1. NiZn on AlGaN2(10-10): r2SCAN specific interface energy γi 2.02 J/m^2
2. HgxMg1−xSe (x = 0.25)/HgxMg1−xSe (x = 0.4375) heterojunction (substrate: ZnTe(110)): HSE06+SOC conduction-band edge of the second layer above that of the first layer -0.332 eV, valence-band edge of the first layer above that of the second layer -0.198 eV, calculated energy gap of the first layer 2.043 eV, calculated energy gap of the second layer 1.512 eV
3. rutile IrO2 (110) deposited on rhombohedral Sb2Te3 (0001): r²SCAN+rVV10 shortest interatomic distance across the interface 2.04 angstrom, interfacial dipole 1.35 eV
4. F-43m GaP(110) on Ibam Ba2ZnBi2(011): r²SCAN+rVV10 separation work 0.85 J/m^2, shortest interatomic distance across the interface 2.32 angstrom, interfacial dipole 0.95 eV
5. monoclinic As2Se3 (010) deposited on half-Heusler NdPdBi (110): r²SCAN+rVV10 separation work 0.95 J/m^2, shortest interatomic distance across the interface 2.50 angstrom, interfacial dipole 0.96 eV
6. rhombohedral HgIn (10-14) deposited on double perovskite Ca3WO6 (001): r²SCAN+rVV10 (remark: this method failed a lab check: work of separation) separation work 0.91 J/m^2
7. Zr0.7La0.3O1.13N0.48/4H-SiC: dielectric-dependent PBE0 (remark: a learned potential made the glass) calculated band gap of the dielectric 3.879 eV
8. amorphous La0.5Si0.5O1.5N0.17 on Si: r2SCAN (remark: a learned potential made the glass; this method failed its lab check) dielectric film density 4.542 g/cm3, ion-clamped dielectric constant of the insulator 3.341
9. amorphous Si0.6Sr0.4O1.6 on 4H-SiC: r2SCAN (remark: a learned potential made the glass) dielectric film density 3.243 g/cm3, ion-clamped dielectric constant of the insulator 2.508
10. hexagonal CdSe (11-20) covered by monoclinic Zn3Mo2O9 (001): r²SCAN+rVV10 with HSE06 band edges valence-band edge of the film above that of the substrate -1.32 eV, conduction-band edge of the film above that of the substrate 1.63 eV
11. PbZn in contact with Al2O3: r²SCAN with HSE06 band edges (remark: a learned potential made the glass; doubtful) p-SBH 4.338 eV
12. Mo on F-terminated diamond (100): r2SCAN specific interface energy γi -0.80 J/m^2
13. orthorhombic Sr3P4 (010) deposited on M'-GdTaO4 (010): r²SCAN+rVV10 separation work 0.88 J/m^2, shortest interatomic distance across the interface 2.47 angstrom, interfacial dipole -0.36 eV
14. monoclinic NbTe2 (10-1) on trigonal CaCd2Sb2 (10-11): r²SCAN+rVV10 with HSE06 band edges (remark: this method failed a lab check: a barrier's change between two metals on one substrate) n-SBH 0.91 eV, p-SBH -0.33 eV
15. Im-3 IrAs3(110) on P-4m2 AlInAs2(100) [zincblende (110)]: r²SCAN+rVV10 with HSE06 band edges valence-band edge of the film above that of the substrate 1.07 eV, conduction-band edge of the film above that of the substrate 0.40 eV
16. Hf2Ni on Ga2AsSb (001): r2SCAN specific interface energy γi -0.24 J/m^2
17. F-43m ZnS(110) on Pna21 MgSiN2(010): r²SCAN+rVV10 separation work 0.86 J/m^2, shortest interatomic distance across the interface 1.98 angstrom, interfacial dipole 0.72 eV
18. As in place of Ge or Si at the interface of C49-TiSi2(010) on Si0.5Ge0.5(001), 1.62×10¹⁴ per cm²: HSE06 (remark: the reference site may not be converged; an idealized interface; the same calculation in r2SCAN failed its lab check) segregation energy from bulk Si0.5Ge0.5 -1.57 eV, dopant energy at the interface minus that in bulk C49-TiSi2 -1.36 eV, ΔE_part = E_bulk(C49-TiSi2) − E_bulk(Si0.5Ge0.5) -0.21 eV
19. Zr2Co on 6H-SiC (0001): r2SCAN specific interface energy γi 0.34 J/m^2
20. crystalline Ta3Lu in contact with HfO2: r2SCAN (remark: a learned potential made the glass; this method failed its lab check) effective work function of the metal on the dielectric 3.582 eV
21. L21 Co2FeAl (100) deposited on cubic CaS (100): r²SCAN+rVV10 (remark: this method failed a lab check: work of separation) separation work 1.23 J/m^2
22. I4/mcm KInTe2(211) on Fm-3m ScN(100): r²SCAN+rVV10 separation work 0.55 J/m^2, shortest interatomic distance across the interface 2.25 angstrom, interfacial dipole 0.59 eV
23. SiC (110) [F-43m] covered by orthorhombic Ag2GeS3 (110): r²SCAN+rVV10 with HSE06 band edges valence-band edge of the film above that of the substrate 0.70 eV, conduction-band edge of the film above that of the substrate 0.10 eV
24. 4H SiC (11-20) deposited on tetragonal Ba4As2O (001): r²SCAN+rVV10 separation work 1.37 J/m^2, shortest interatomic distance across the interface 2.52 angstrom, interfacial dipole 2.45 eV